DFT results

With optB88-vdW//rev-vdW-DF2, we obtain for Ru(CH3)Cp adsorbed on Ru(0001) (remark: the same calculation in rev-vdW-DF2 missed its lab check) a formation energy E_f with respect to solid ruthenium and gaseous CH4 and H2 of 5.48 eV.
With r2SCAN meta-GGA, we obtain for interstitial carbon at the asymmetric Σ27 grain boundary (1 -4 1)/(-11 -4 5) in body-centred cubic molybdenum (35.4° misorientation) (MLFF-screened site, rank 57 out of 67 counting from the most stable, areal solute concentration 0.79 atoms/nm²) (remark: not checked against measurements) a ΔE_seg (reference: solute at its most stable site in bulk Mo, negative = favourable) of -0.34 eV.
Calculations on La_i in a-SiCN:H ([H] = 39 at.%) (Fermi energy at midgap) with DD-PBE0 on r2SCAN geometries (remark: not checked against measurements; the glass is a bond-switching model) yield a stable charge state q of 1 e.
With HSE06 + Boltzmann transport with a constant mean free path, we obtain for Ba2BiSb2 (space group Immm) (r2SCAN structure, axes a < b < c) (remark: the same calculation in r2SCAN missed its lab check; without dispersion, so weakly bound layers or chains may lie too far apart; a component's sign depends on the scattering that is assumed; so anisotropic that a polycrystal's value can lie far from the mean; numerically unsure, as it hardly conducts in one direction) a weak-field ordinary Hall coefficient at 295 K with the magnetic field along the a axis of -7.52 ×10⁻¹⁰ m³/C, an ordinary RH at 295 K (H ∥ b, low-field limit, negative if electron-like) of 7.79 ×10⁻¹⁰ m³/C, an ordinary Hall coefficient R0 in the low-field limit (T = 295 K, H ∥ c, negative for electrons) of 8.14 ×10⁻¹⁰ m³/C and a direction-averaged ordinary low-field Hall coefficient RH at 295 K (negative for electrons) of 2.80 ×10⁻¹⁰ m³/C.
With CCSD(T)//ωB97X-D3(BJ), we obtain for the gas-phase ion-pair formation e⁻ + THF → C4H7O⁺ (SMILES [CH]1CCCO1) + H⁻ + e⁻ (parent molecule: tetrahydrofuran) (remark: not checked against measurements) a 0 K thermochemical limit for the reaction of 9.42 eV.
With HISS, we obtain for an O vacancy near the interface of a HfO2 and SiO2 bilayer on Si(001), HfO2 outermost (0.3 Å into the Si from interface 1, the upper (001) face of Si against SiO2, total charge 0, reaction: Si-Si + NH3 → Si-NH2 + H-Si) (remark: one path at one site in one model; not checked against measurements) an energy of the initial state with respect to the neutral site plus free NH3 of -1.80 eV, a TS energy referenced to the separated reactants, neutral site and gas-phase NH3 of 2.29 eV and a final-state energy relative to the isolated neutral site and gas-phase NH3 of 0.77 eV.
With RPBE+D4, we obtain for interstitial H at the coincidence interface of NiAl(110) with two sheets of graphene (one solute atom in 1.04 nm², cells matched 9:20 at the surfaces, in-plane twist 30°, graphene strains 0.8% and -1.2%) (remark: not checked against measurements; an idealized interface, with no sites tried inside the graphene) a ground-state-site segregation energy from an interstitial site in bulk NiAl (negative if energetically favourable) of -1.06 eV.
With harmonic transition-state theory on optB88-vdW//rev-vdW-DF2, we obtain for *CoH(PF3) → *Co(PF3) + *H on the Co/Si-terminated CoSi(100) facet (remark: the same calculation in rev-vdW-DF2 missed its lab check on barriers) a log10(k1/s⁻¹), forward step, T = 200 °C of 8.5, a log10(k1/s⁻¹), forward step, T = 300 °C of 9.3, a log10(k1/s⁻¹), forward step, T = 400 °C of 10.0 and a 300 °C reverse rate constant per site at unit coverages, log10(k/s⁻¹) of 13.1.